Computed values

monoclinic HfO2 (P21/c), Re on Hf's site, in its lowest form at each charge
functional: r²SCAN
remark: not checked against measurements
V_rel (q = -1, EF = VBM): 2.6 Å³
relaxation volume of the defect with charge -1, electron chemical potential at the CBM: 1.7 Å³

dissociation of adsorbed NO into N* and O* on Ir(111) at an O precoverage of 9.7 nm⁻², lateral cell area: 1.03 nm²
functional: r2SCAN+rVV10//rev-vdW-DF2
remark: the same calculation in rev-vdW-DF2 missed its lab check on clean surfaces' barriers; the layer rearranges into a higher form than its reference, and a lower one may exist; the barrier may be too high, as the path starts above the reactants' lowest state; the search may have missed a lower arrangement of the layer
forward barrier Ea,fwd, referenced to the adsorbed reactant: 2.31 eV
reverse activation barrier from the separately adsorbed products: 1.61 eV

polar orthorhombic (Pca21) Hf0.5Zr0.5O2 with Sc on 6.25% of the cation sites and compensating vacancies on 1.56% of the O sites, (001) film at +2% biaxial strain, one quasi-random Hf15Zr15Sc2O63 cell, uniform polarization reversal with oxygen crossing the cation planes, through Pbcm
functional: HSE06 on r2SCAN+rVV10 geometries
remark: not checked against measurements
barrier height for polarization switching: 188.4 meV per formula unit

an isolated pair of neutral Pd and Pt atoms, lowest electronic state found, relative to the separate atoms
functional: scalar-relativistic LDA
remark: not checked against measurements; lacks spin-orbit coupling, which matters here
V(r = 1.1 Å): 162.3 eV
V(r = 1.2 Å): 102.4 eV
V(r = 1.3 Å): 63.80 eV
V(r = 1.4 Å): 39.08 eV
V(r = 1.5 Å): 23.14 eV
V(r = 1.6 Å): 12.89 eV

NiSi (nickel monosilicide) (Pnma), In_i migration, c > a > b
functional: r²SCAN
remark: not checked against measurements
activation energy for migration in the [010] direction: 1.78 eV
3D migration barrier: 2.37 eV
dissolution energy of In at the rate-limiting saddle point (reference: bulk indium): 5.62 eV

amorphous InGaZnO_x (In/Ga/Zn molar ratio 5/1/6), Zn atom (bonded to 4 O at 1.91 to 2.22 Å), pristine structure from quench run 1
functional: HSE06 on r2SCAN geometries
remark: such values missed their lab check; a learned potential made the glass
electric quadrupole interaction constant C_Q(⁶⁷Zn): 27.7 MHz

InMe3 adsorbed on Si(100)-(2×1), with one Cl on each dimer atom, coverage 0.85 per nm², reacted: split into InC2H6Cl (with Cl from the surface, unbound) and CH3 (on Si), 1 In-C bond opened
functional: RPBE-D3//r2SCAN+rVV10
remark: not checked against measurements; other products may be lower
reactive adsorption energy from the gas (negative if exothermic): -1.26 eV

LaLuO3 perovskite, equilibrium Pnma lattice, pseudocubic axes a, b, c from shortest to longest
functional: LDA
remark: the same calculation in r2SCAN+rVV10 missed its lab check
soft-mode frequency ωs in the a direction: 90 cm^-1
frequency of the soft mode polarized along b: 132 cm^-1
soft-mode wavenumber along c: 132 cm^-1
soft-mode share of the a-axis lattice permittivity: 0.39
fraction of the b-axis ionic permittivity due to the soft mode: 0.21
c-axis soft-mode contribution normalized to the c-axis ionic dielectric constant: 0.21

splitting of chemisorbed Co(CH2CHCH2) into adsorbed Co(CH2CHCH) and a hydrogen adatom on Si-terminated CoSi2(111)
functional: RPBE//rev-vdW-DF2
forward barrier Ea,fwd, referenced to the adsorbed reactant: 1.46 eV

beta-silicon carbide, Te incorporated on the C sublattice, using elemental reference phases for the atomic chemical potentials
functional: r2SCAN with HSE06 band edges
remark: not converged with the cell's size; an unsure finite-size correction; not checked against measurements
defect formation energy at mid-gap: 5.93 eV
favored charge state for the Fermi level at the gap center: 2 e

Al(Me-amd)(CH3)2 adsorbed on Cu(111), Me-amd: N,N'-dimethylacetamidinate
functional: RPBE//rev-vdW-DF2
remark: the same calculation in rev-vdW-DF2 missed its lab check
adsorption energy E_ads (negative = bound): 1.02 eV
formation energy taking Al(s), CH4(g), NH3(g) and H2(g) as the reference states: 6.65 eV

arsenic-doped SnO2 (space group P42/mnm) with 4.17% of the tin substituted (1.1×10²¹ dopant atoms/cm³), periodic charge-neutral doping, pristine r2SCAN lattice constants, SOC not included
functional: TASK on r2SCAN geometries
remark: not checked against measurements; the mass is rough, as the band is strongly mixed
band velocity at EF normalised to the undoped value after correction for band folding by the dopant array: 0.92